First-principles data

Task: estimate the RPBE//rev-vdW-DF2 result for the reaction chd* → cyclo[CH2CHCHCHCHCH]* + H* on Ru(0001) precovered with 1.9 chd per nm² (1.59 nm² cell, chd: 1,3-cyclohexadiene) (remark: any barrier to entering the layer is left out).
Answer: transition-state level on the energy profile, with the gas-phase reactant as zero 0.27 eV

Q: What does r2SCAN give for an O atom (bonded to 2 Ga and 1 Zn; 3.46 Å from the defect) at interstitial H (charge +1; as a hydroxyl; nearest metals Zn at 2.2 Å, Zn at 2.5 Å, Ga at 2.7 Å, Zn at 2.7 Å and Ga at 2.8 Å) in amorphous Ga-Zn-O with Ga:Zn = 1:1 (remark: not checked against measurements; a learned potential made the glass; includes a lasting rearrangement of the glass; without the cell's charged background, about 0.2 eV higher per unit of positive charge; with the core hole its sign may differ)?
A: The initial-state chemical shift of the O 1s binding energy from its mean in the defect-free film is 0.25 eV and the initial-state O 1s core-level shift (CLS) from the same atom's binding energy in the pristine structure is 0.04 eV.